Computed values

* ordered ZnSe₀.₅Te₀.₅ [P-4m2, No. 115]: r2SCAN volume per atom 25.6 Å^3/atom
* Al₂CuPt [Pmmm, No. 47]: MACE-MPA-0 (machine-learned potential) (remark: doubtful: it relaxed to a cell whose proportions differ from the given one's by over 8%) volume per atom 13.9 Å^3/atom
* ordered Cd₀.₂₅Hg₀.₇₅Te [R3m, No. 160]: PET-MAD-S 1.6 (machine-learned potential) volume per atom 35.5 Å^3/atom
* WRu3 [Pm-3m]: AM05 volume per atom 13.8 Å^3/atom
* CuIn₂Pd [P4/mmm, No. 123]: vdW-DF-cx volume per atom 17.3 Å^3/atom
* AsCa₄ClSSe [I-4m2, No. 119], uniaxial strain ∥ [100]: +1%: r2SCAN volume per atom 25.4 Å^3/atom
* ordered HgSn₀.₅Ge₀.₅As₀.₅P₁.₅ [P1, No. 1]: PET-MAD-S 1.6 (machine-learned potential) volume per atom 24.6 Å^3/atom
* CrFeV₂ [C2, No. 5]: r2SCAN volume per atom 11.8 Å^3/atom